Calculated properties

InGaZnO4 (amorphous, low density, 4.75 g/cm³), O atom (bonded to 1 In and 2 Ga; 2.95 Å from the defect) at an O vacancy holding one H (charge -1; as H on metal; the missing O was bonded to 2 In and 1 Ga; nearest metals Ga at 1.7 Å, In at 2.6 Å, Ga at 3.2 Å, Zn at 3.3 Å and In at 3.5 Å)
functional: r²SCAN
remark: not checked against measurements; a learned potential made the glass; it may ionize in a larger cell; metals trap two of the electrons, and in HSE06 such forms are almost never as stable as charge +1; without the cell's charged background, about 0.2 eV higher per unit of positive charge; with the core hole its sign may differ
initial-state O 1s core-level binding energy shift relative to the O average in the defect-free film: -0.03 eV
defect-induced initial-state shift in the O 1s binding energy of the same atom: -0.17 eV

amorphous In-Ga-Zn oxide (In:Ga:Zn = 2:1:2), Ga atom (bonded to 4 O at 1.79 to 1.87 Å) (the higher in coupling of 2 such), defect-free, quenched sample 4
functional: HSE06 on r2SCAN geometries
remark: such values missed their lab check; a learned potential made the glass
⁷¹Ga NMR quadrupolar coupling parameter C_Q: -13.8 MHz

quartz (SiO2) (P3221), Si interstitial, charge +3, spin 1/2, about C1 symmetry, nucleus: O with 2 Si at 1.60 to 1.62 Å, 3.28 Å from the atom with the most spin
functional: DD-PBE0 on HSE06 geometries
remark: this charge is never the stable one
isotropic ¹⁷O HFCC: -6.73 MHz
¹⁷O dipolar hyperfine coupling T (A∥ = a_iso + 2T): -2.04 MHz
electric quadrupole interaction constant eQV_zz/h of O-17: -5.31 MHz
atomic spin population (Voronoi partitioning): 0.017 electrons

a-InGaZnO (In:Ga:Zn = 3:1:2), O atom (neighbours Ga at 1.87 Å (which has 4 O), Zn at 2.19 Å (4 O), In at 2.31 Å (5 O), In at 2.35 Å (5 O); 2.79 Å from the defect) at an O vacancy (charge +2; the missing O was bonded to 3 In and 1 Zn; nearest metals In at 2.4 Å, In at 2.4 Å, In at 2.4 Å, Zn at 2.9 Å and In at 3.2 Å)
functional: LAK ΔSCF on r2SCAN geometries
remark: not checked against measurements; a learned potential made the glass; without the cell's charged background, about 0.2 eV higher per unit of positive charge
O 1s XPS binding energy shift vs. the mean over O atoms in the defect-free film: 0.29 eV